First-principles data

| Formula | Symmetry | System | Theory | Remark | Result |
|---|---|---|---|---|---|
| In5Al3N8 | Pm | C substituting for N (site 1 of 6), 1 in 16 | r2SCAN | - | energy of substitution 3.58 eV |
| In₃Al₂PAs₄ | Imm2, no. 44 | (100) face, 8.3 Å thick film | LDA | doubtful: it includes the strain energy of another functional's geometry | E_surf 0.75 J/m2 |
| Th2NBiS | I-4m2 | - | PBE0 | - | calculated VBM–CBM gap 0.88 eV |
| V₇Pt | I4/mmm, no. 139 | (100) face, 6.3 Å thick film | r2SCAN | - | density of states N(E) averaged over approximately E_F ± 0.2 eV 1.305 states/eV per atom |
| MoCoNi₂ | Cmcm, no. 63 | - | PBEsol | - | density of states N(E) averaged over approximately E_F ± 0.2 eV 0.879 states/eV per atom; Voigt–Reuss–Hill shear modulus 105.3 GPa; isotropic Young's modulus in the Voigt–Reuss–Hill (VRH) scheme 279.6 GPa; VRH Poisson's ratio 0.327; longitudinal wave velocity of the polycrystalline aggregate 6.405 km/s; transverse elastic wave velocity in the polycrystal 3.248 km/s |
| ScAgH4Cr2O10 | P-1 | - | PBEsol | - | calculated widest band gap in the vicinity of the Fermi level 1.511 eV; calculated E_gap (HOMO-LUMO) 1.511 eV |
| CsCl-type MgTb | - | Mn dopant on a Mg site (Mn_Mg), dopant: Mn, 25% | PBEsol | doubtful | density of states N(E) averaged over approximately E_F ± 0.4 eV 3.792 states/eV per atom |
| CaCuSb | P6₃/mmc, no. 194 | (11-20) face, 6.6 Å thick film | PBEsol+D3 | doubtful: it includes the strain energy of another functional's geometry | E_surf 1.26 J/m2 |
| Pt₅Zn₂Al | Pbam, no. 55 | (100) face, 13.5 Å thick film | r2SCAN | - | work function φ 4.92 eV |
| Zr₃Zn₃N | Fd-3m, no. 227 | Ga dopant on a Zn site (Ga_Zn) (12-fold site), substitution level 1/12 | HSE06 | - | density of states N(E) averaged over approximately E_F ± 0.4 eV 0.505 states/eV per atom |
| MgSc₃Fe₂ | P4/mmm, no. 123 | (110) face, 11.0 Å thick film | SevenNet-0 (machine-learned potential) | - | E_surf 0.99 J/m2 |
| Rb₂AgCrCl₆ | Fm-3m, no. 225 | neutral antisite Ag on the Cr sublattice (Ag_Cr), supercell of 40 atoms | r2SCAN | - | average outward displacement of the defect's nearest neighbors 0.192 Å; maximum host-atom displacement 0.192 Å |